Simulation summary

PBEsol gives a (112̄0)-oriented surface of hexagonal molybdenum phosphide (6.4 Å thick film) a workfunction of 4.61 eV.

PBEsol gives a (110)-oriented surface of cubic SnPd₂Li (No. 225) (6.6 Å thick film) a workfunction of 4.19 eV.

PBEsol predicts that the (100) surface of LaRhGe3 (I4mm) (4.4 Å film) has a workfunction of 4.26 eV.

r²SCAN gives a (100)-oriented surface of orthorhombic SnCuNi₂ (No. 40) (6.4 Å thick film) a workfunction of 4.71 eV.

r²SCAN gives a (100)-oriented surface of monoclinic ordered Sc₀.₈In₀.₂N (No. 12) (13.8 Å thick film) a workfunction of 3.29 eV.

PBE predicts that a (110)-oriented surface of tetragonal Pd₅Ti₃ (No. 123) (11.7 Å thick film) has a workfunction of 4.33 eV.

PBE predicts that the (110) surface of tetragonal WSi2 (I4/mmm) (11.4 Å film) has a workfunction of 4.30 eV. In the lab, WSi2 (I4/mmm) shows a work function of 4.7 eV (approximate mid-value of reported values).

optB86b-vdW predicts that a (010)-oriented surface of orthorhombic platinum digermanide (PtGe₂) (No. 58) (15.5 Å thick film) has a workfunction of 4.72 eV.